{"formula": "α-molybdenum trioxide", "case": "compare: structure", "xc": "PBEsol against the same structure", "relative energy ΔE_PBEsol referenced to the lower-energy structure reported for the trial [meV/atom]": 38}